- BeB2C2 (Pmmn, orthorhombic): a learned potential, at 300 K with vibrations, on a structure that the potential relaxed and DFT didn't volume at 300 K with vibrations by a learned potential 7.82 Å³ per atom
- Sr3As8P6 (P2_1/c, monoclinic): r²SCAN+rVV10 (remark: without LO-TO splitting) highest zone-center phonon frequency 377 cm⁻¹
- MgCs4P2 (R-3m, rhombohedral): r²SCAN+rVV10 formation energy -0.47 eV per atom
- ordered In0.5Ga1.5Se3 (P1, triclinic), gap: HSE06, wavelength: 1550, thickness: 500: r²SCAN with independent particles and HSE06's gap, at long wavelengths long-wave refractive index by independent particles 2.61, long-wave birefringence by independent particles 0.021
- NbBe7O9F (P2, monoclinic): at 0 K, LDA largest clamped Pockels coefficient r 71.48 pm/V, largest clamped n³r 695.0 pm/V, largest clamped n³r over the permittivity along the field 20.34 pm/V
- LuBa3Sb2O9 (Immm, orthorhombic), gap: G0W0, wavelength: 311, thickness: 500: r²SCAN with independent particles and G0W0's gap, at long wavelengths long-wave refractive index by independent particles 2.05, long-wave birefringence by independent particles 0.015
- Li2SbTe9 (P-3m1, trigonal): r²SCAN+rVV10 density 5.96 g/cm³, energy above competing phases 37 meV/atom, cohesive energy 2.67 eV/atom, states at Fermi level 0.27 per eV per atom
- KAlC2N4 (I4/mcm, tetragonal): DFT-HSE06 theoretical band gap 5.11 eV
- KTiO(BO3) (P3): DFT-r2SCAN density 2.95 g/cm³, energy above competing phases 59 meV/atom, cohesive energy 6.10 eV/atom
- BiAgNa2 (Cmcm, orthorhombic): r²SCAN+rVV10 static dielectric constant 18.5
- Rb6OTe2 (P-31m): the Bethe-Salpeter equation (on r²SCAN's bands) binding energy of the lowest singlet exciton by the Bethe-Salpeter equation 0.486 eV, height of the first bright exciton above the lowest singlet 0.000 meV, total oscillator strength of the first bright exciton 0.40 per nm³, best-polarised oscillator strength of the first bright exciton 1.2 per nm³
- PtSc6Cl10 (C2/m): r²SCAN+rVV10 net magnetic moment 0.07 μB per atom
- chalcopyrite SnZnAs2 (I-42d, tetragonal): DFT-r2SCAN formation energy -0.26 eV per atom [expt.: formation enthalpy -58.6 kJ/mol]
- MoNb8C8 (P-31m, trigonal), wavelength: 633, thickness: 10: PBEsol, from the optical spectrum plasma energy of the free electrons 3.79 eV
- CsZnInTe3 (Amm2): DFT-r2SCAN formation energy -0.78 eV per atom
- RhRuSb2 (P2_1, monoclinic): DFT-r2SCAN formation energy -0.09 eV per atom